Formula, Space group, Case, Theory, Result
SrYAgTe3, Cmcm, -, HSE12s+SOC, calculated minimum direct band gap 1.460 eV
Ge4RuP4, P1, -3% biaxial strain in the (001) plane, vdW-DF2, calculated minimum direct band gap 1.367 eV
Lu5N4, R-3m, -, rVV10, E_f -1.6 eV atom⁻¹
Ca3ZnO4, I4/mmm, -, rigid-ion Morse (force field), compression modulus 127 GPa